Simulation summary

[r2SCAN+rVV10] InTa2S4 (R-3m), wavelength: 633, thickness: 10: chroma C* = 10, flat-surface solar absorptance = 58 %, daylight transmission through a film of thickness 10 nm = 67 %, width of the photon-energy range with indefinite permittivity = 0.53 eV
[r2SCAN] TbAl2Ge2 (P-3m1): theoretical density = 5.75 g/cc, energy relative to competing phases = -49 meV/atom, density of states at the Fermi energy = 0.30 per eV per atom
[PBEsol] BaPdAs (P63/mmc): electron-phonon resistivity at 300 K = 40.6 μΩ-cm
[HSE06] BaPdS2 (Cmcm): calculated direct band gap = 1.19 eV